First-principles data

[r2SCAN meta-GGA] InNb14Ti (No. 123): real permittivity ε′ at 633 nm = -11, imaginary dielectric function ε_2(633 nm) = 23
[r2SCAN meta-GGA] Mg2Ir (I4/mcm): real permittivity ε′ at 633 nm = -2.1, imaginary dielectric function ε_2(633 nm) = 11